First-principles data

Pd2PtSi4Ti in Pm was studied in DFT-PBE, where its density of states within about 0.2 eV of the Fermi energy equals 0.530 states/eV per atom.